{"formula": "Ta2NbB6", "sg": "P-31m, No. 162", "case": "Ta-site Pb, site fraction 1/6", "xc": "DFT (r2SCAN)", "DOS within ~0.4 eV of E_F [states/eV per atom]": 0.327}
{"formula": "Ba2In4GeSn3", "sg": "P-4m2", "case": "neutral In-on-Sn antisite (5-fold site), 30-atom cell", "xc": "DFT (PBEsol)", "DOS within ~0.4 eV of E_F [states/eV per atom]": 0.359}